compound & symmetry & case & theory & remark & γ_surf [J/m²] \\
\hline
rhombohedral NiCo3Ta2 & No. 166 & (10-14) surface plane & r2SCAN & - & 2.83 \\
orthorhombic TeO3 & No. 70 & (101) surface plane & r2SCAN & - & 0.57 \\
orthorhombic Al4CoY & No. 63 & (150) surface plane, spin polarization neglected & r2SCAN & - & 1.60 \\
V3O4 & Fd-3m & (100) surface & r2SCAN & - & 1.48 \\
tetragonal Pd5Ni2Sb & No. 139 & (116) surface plane & r2SCAN & - & 1.35 \\
tetragonal SnIn2Te & No. 122 & (211) surface plane & r2SCAN & - & 0.41 \\
hexagonal AlPtSr & No. 187 & (11-23) surface plane & r2SCAN & - & 0.84 \\
tetragonal Be5SiB2C & No. 119 & (103) surface plane & r2SCAN & may be polar & 1.40 \\
CsPt2Al & I-42d & (001) surface & r2SCAN & perhaps lowered by a distortion & 0.14 \\
MnFe6In3GaTiO18 & Pnn2 & (010) surface & r²SCAN+U & may be polar & 0.95 \\
tetragonal LiBe4H24B5 & No. 82 & (121) surface plane & r2SCAN & perhaps lowered by a distortion & 0.05 \\
orthorhombic NiCoAs & No. 38 & (131) surface plane & r2SCAN & - & 1.07 \\